| compound | symmetry | system | theory | remark | result |
|---|---|---|---|---|---|
| GaN capped with SiO$_2$ on its polar surfaces | - | O atom (bonded to 1 Si at 1.59 Å and 1 Ga at 1.80 Å with an angle of 126°; 4.1 Å from the defect's centre; 0.9 Å into the amorphous SiO2 from the interface at the Ga face (0001) of GaN) at an N vacancy with added O (charge 0; spin moment 1 μB; 1.4 Å into the GaN from the interface at the Ga face (0001) of GaN) in a stack | PBEsol ΔSCF on HSE06 geometries | atoms' shifts narrowly missed their lab check; one small model of the interface | O 1s core-level shift in the initial-state approximation, relative to the average for atoms inside the amorphous SiO$_2$ in the absence of the defect -0.52 eV; core-hole relaxation contribution to the O 1s chemical shift vs. the defect-free a-SiO$_2$ interior average -1.05 eV |
| hydroxylated monoclinic HfO$_2$ ($\bar{1}$11) facet with 2.3 terminal OH and 2.3 μ-OH groups per nm² | - | Hf atom (in C16H41HfN4; bonded to 4 N, and to O of the surface) of reacted Hf(NEt2)4 (turned into C16H41HfN4 (with H from the slab, on O)), adsorption density 0.57 nm⁻² | r²SCAN on r²SCAN+rVV10 geometries | other products may be lower | ground-state Bader charge of Hf 2.42 e; net Bader charge of the core-ionized hafnium atom, core-hole charge included 2.43 e; core-hole-induced increase in the adsorbate's Bader electron count (overestimates CT) 0.24 |
| 4H-silicon carbide | P6$_3$mc | vanadium dopant on a silicon site adjacent to a magnesium dopant on a silicon site, 4H polytype, charge +1, spin 1, on the hexagonal site of Si and the quasi-cubic site of Si, about Cs symmetry, nucleus: Si with 4 C at 1.86 to 1.89 Å, 1.86 Å from the atom with the most spin, mean of 2 alike | DD-PBE0 on HSE06 geometries | - | ∫(ρ↑ − ρ↓) dV over the atom's Voronoi cell 0.009 electrons |
| MgF$_2$(110) facet | - | ligand transfer F* + AlCl2(CH3) → Cl* + AlFCl(CH3), which hands Cl to a top Mg atom (originally bonded to 5 F), 1.58 nm² supercell | HSE06-D3(BJ)//r²SCAN+rVV10 | not checked against measurements | E(most strongly bound state found) − E(separated reactants) -2.44 eV |
| non-crystalline Si$_2$N$_2$O with functional groups at areal densities of 1.7 nm⁻² (NH$_2$), 3.4 nm⁻² (OH) and 3.4 nm⁻² (NH) | - | etch step (*NH)2(*O)SiF + HCl(g) → (*NH)(*O)SiClF + *NH2 (HCl breaking the Si-N back bond), Si center with initial d(Si–F) = 1.59 Å, d(Si–O) = 1.64 Å and d(Si–N) = 1.69, 1.71 Å, breaking the 1.71 Å bond, cell area 1.18 nm² | r²SCAN+rVV10 | not checked against measurements; a proton is already shared or passed in the adsorbed state; one patch of a glass that a learned potential made; one site of one small amorphous model; the surface is metastable, as it has a lower form | initial-state adsorption energy E$_{ad}$ (negative for binding) -0.92 eV |
| aluminum nitride (AlN) | - | magnesium-calcium pair (Mg$_{Al}$–Ca$_{Al}$), charge +1, spin 3/2, about Cs symmetry, nucleus: Al with 4 N at 1.86 to 1.89 Å, 1.86 Å from the atom with the most spin, mean of 2 alike | PBEsol on HSE06 geometries | a state with opposed spins is lower; the ground state is unsure; the isotropic part lacks core polarization | ²⁷Al Fermi contact coupling A$_{iso}$ -7.18 MHz; ²⁷Al anisotropic hyperfine constant b (A∥ = a + 2b) 0.30 MHz |
| bixbyite yttrium oxide | - | copper dopant on an yttrium site (Cu$_{Y}$), charge -1, spin 1/2, on the Y site with 6 O at a mean 2.28 Å, about C1 symmetry, nucleus: Y with 6 O at 2.24 to 2.33 Å, 3.57 Å from the atom with the most spin | HSE06 | hardly checked against measurements for such a metal; the isotropic part lacks core polarization | A$_{iso}$(⁸⁹Y) -1.02 MHz; ⁸⁹Y uniaxial hyperfine constant (A∥ − a$_{iso}$)/2 -0.18 MHz |
| ligand redistribution HfI$_4$(g) + Zn(C$_2$H$_5$)$_2$(g) → Hf(C$_2$H$_5$)I$_3$(g) + Zn(C$_2$H$_5$)I(g) | - | - | ωB97M-V on a saddle from the learned potential OrbMol-v2 | not checked against measurements; DFT didn't confirm this saddle | electronic energy of the singlet transition state relative to the separated reactants -41.2 kJ mol⁻¹ |
| zircon-type ZrSiO$_4$ | - | boron dopant on an oxygen site (B$_{O}$) | r²SCAN with HSE06 band edges | a charge may not be stable; the host's gap may be too narrow | (1+/0) donor level above the valence band 4.54 eV; (1+/0) donor level below the conduction band 1.91 eV; (0/1-) acceptor level above the valence band 4.54 eV; (0/1-) acceptor level below the conduction band 1.90 eV |
| a-Ga-Zn-O (cation ratio Ga:Zn = 5:1) | - | hydroxyl's O at interstitial H (charge +1) | LAK ΔSCF on r²SCAN geometries | a learned potential made the glass; without the cell's charged background, about 0.2 eV higher per unit of positive charge; some sites include a lasting rearrangement of the glass | avg. ΔBE(O 1s) (33 sites, vs. mean O BE of the defect-free film) 1.53 eV; shift in O 1s core-electron binding energy (ΔCEBE) from the O average of the film without defects, minimum of 33 sites 0.71 eV; O 1s BE shift vs. the defect-free film's O mean (highest of 33 sites) 2.55 eV; avg. ΔBE(O 1s) (24 sites bonded to 2 Ga, vs. mean O BE of the defect-free film) 1.59 eV; mean core-level binding-energy shift ΔE$_B$ of O 1s (3 sites bonded to 2 Ga and 1 Zn, zero at the O average of the defect-free film) 1.42 eV; mean core-level binding-energy shift ΔE$_B$ of O 1s (4 sites bonded to 1 Ga and 1 Zn, zero at the O average of the defect-free film) 1.27 eV |
| CH$_3$C(CH$_2$)(CH$_3$)NH$_2$* dissociation to CH$_3$C(CH)(CH$_3$)NH$_2$* + H* at the (0001) surface of cobalt | - | - | r²SCAN+rVV10//rev-vdW-DF2 | the same calculation in rev-vdW-DF2 missed its lab check | forward activation barrier from the adsorbed reactant 0.55 eV |
| a-Ga-Zn-O (cation ratio Ga:Zn = 2:1) | - | O atom (neighbours Ga at 1.83 Å (which has 4 O), Zn at 1.89 Å (3 O), Zn at 2.06 Å (4 O); 3.32 Å from the defect) at an O vacancy (charge 0; the missing O was bonded to 2 Ga and 1 Zn; nearest metals Ga at 1.2 Å, Ga at 1.5 Å, Zn at 2.7 Å, Ga at 3.5 Å and Zn at 3.6 Å), 1 eV broadening applied, energy calibrant: measured ZnO peak | r²SCAN with half a core hole | not checked against measurements; a learned potential made the glass; includes a lasting rearrangement of the glass | oxygen K-edge photoabsorption cross section at peak 1 of 4 0.88 Mb; absolute height of the 2nd of 4 peaks in the oxygen K-edge absorption spectrum 0.93 Mb; peak absorption cross section σ$_{peak}$ at the oxygen K edge (3rd peak out of 4) 1.15 Mb; O K-edge absorption cross section at the 4th of 4 peaks 0.51 Mb |
| Si diffusion along the coincidence interface of Rh(111) with bcc Ta(110) | - | matched at 6:5 surface cells, rotated by 19.5°, Ta strained by -0.4% and -2.4% | PBEsol | the same calculation in r2SCAN missed its lab check; an idealized interface; metastable, as the host can rebuild around the defect | energy difference between the substitutional Si–vacancy pair on Rh sites and the most stable state of Si there 1.34 eV |
| β-Si$_3$N$_4$(10$\bar{1}$0) slab capped with 4.5 NH$_2$/nm² and 4.5 NH/nm² | - | etch step (*N)3Si(OH) + H2O(g) + H2O(g) → (*N)2Si(OH)2 + *NH + H2O(g) (H2O breaking the Si-N back bond, with a second H2O as the proton's relay), cell area 1.32 nm² | transition-state theory on rev-vdW-DF2//r²SCAN+rVV10 | r2SCAN+rVV10 missed its lab check on barriers | log10 of the rate constant in s⁻¹ for reaction from the adsorbed state at 25 °C -30.2; log10 of the rate constant in s⁻¹ for reaction from the adsorbed state at 250 °C -12.4; log10 of the rate constant in s⁻¹ for reaction from the adsorbed state at 600 °C -2.9 |
| C | Fd-3m | interstitial N, charge -1, C2v symmetry, local vibrational mode: the 2nd highest of 2 | RPBE at r²SCAN's lattice | - | harmonic wavenumber 1484 1/cm |
| single Ga atom on free-standing monolayer 1H-WSe$_2$ with one Se of the top layer substituted by O | - | transition state for permeation through the layer | r²SCAN+rVV10 | - | height above the mid-plane of the sheet 1.28 Å; q$_{Bader}$(Ga) 0.67 e; Hirshfeld spin population of Ga, N↑ − N↓ 0.01 μ_B; M$_{tot}$ 1 μ_B; nearest-neighbor Ga–Se distance 2.24 Å; nearest-neighbor Ga–W distance 2.38 Å |